DFT results

Formula & System & Theory & Remark & Shortest Al_ads–Ru_surf bond distance [Å] \\
\hline
AlCl3/Ru(0001), clean surface & adsorbed as the whole molecule, 0.99 per square nanometre & rev-vdW-DF2 & at best metastable, as a reacted form is lower in r2SCAN+rVV10 & 2.49 \\